Computed values

At the r2SCAN meta-GGA level, a neutral Au-site vacancy (VAu) in BaAu [#62] (Au-rich conditions) shows an energy of formation of 1.57 eV.
At the r2SCAN with HSE06 band edges level, a N dopant on an O site (NO) in orthorhombic Y2TiO5 [#62] (Wyckoff 4c, x = 0.27, y = 0.25, z = 0.38, in the chemical potential limit that most favors the defect) (remark: further charges may be stable) shows a formation energy ΔE_f with the Fermi level at the center of the bandgap of 1.67 eV.
According to r2SCAN meta-GGA, the Ba3In2O5F2 (0 0 1) surface [#139] (F termination above Ba) has a half the trace of the surface stress tensor (tensile positive) of 0.5 N/m.
According to r2SCAN+rVV10, Gd2GeAt2 [#164] (remark: One compound that might be among its lowest competing phases, Gd4GeAt6 (structure by analogy, space group C2/c, with 44 atoms in its primitive cell), went uncalculated, so the energy above the hull may be too low) has an energy above the convex hull of 0.0 meV atom⁻¹.
According to DD-RSH-CAM, H in an interstitial position (H_i) in Ca3AlP3 [#62] has a transition level (-/+) above E_v of 1.28 eV and a transition level (-/+) below E_c of 0.45 eV.
At the r2SCAN with HSE06 band edges level, Fe in an interstitial position (Fe_i) in wurtzite AlN (under the most favorable growth conditions for the defect) shows a formation energy in the +3 charge state with the Fermi level at the valence band maximum of 0.29 eV, a formation energy in the +2 charge state with the Fermi level at the valence band maximum of 0.75 eV, a formation energy in the +1 charge state with the Fermi level at the valence band maximum of 3.18 eV, a formation energy in the 0 charge state with the Fermi level at the valence band maximum of 6.99 eV, a formation energy in the -1 charge state with the Fermi level at the valence band maximum of 12.50 eV and a formation energy in the -2 charge state with the Fermi level at the valence band maximum of 18.52 eV.
According to r2SCAN+rVV10, the Bi2ZnF12 (0 0 1) surface [#2] (F termination above F and F, from the bulk band edges) has a CBM depth below vacuum of 8.12 eV.
At the DD-RSH-CAM level, H in an interstitial position (H_i) in 2H delafossite CuInO2 shows a donor level (0/+) above E_v of 0.67 eV and a donor level (0/+) below E_c of 1.83 eV.
At the r2SCAN meta-GGA level, the (110) surface of L12 Ni3Sn [Pm-3m] (ending in half a plane of Ni over NiSn) shows an E_surf of 1.86 J/m2.
According to r2SCAN with HSE06 band edges, Si on Al's site in Ca3Al2Si3O12 [Ia-3d] (in the growth that favours it most) has a formation energy ΔE_f with the Fermi level at the center of the bandgap of 0.36 eV.
According to r2SCAN+rVV10, the CuGa2AsTe2 (1 0 0) surface [#119] (CuGa2AsTe2 termination above CuGa2AsTe2) has an E_surf of 0.64 J/m2.
According to HSE06 hybrid DFT, the (001) surface of Zr2FePdBi2 [I-42d] (ending in FePd over Zr2Bi2, from the bulk band edges) has a CBM depth below vacuum of 3.36 eV.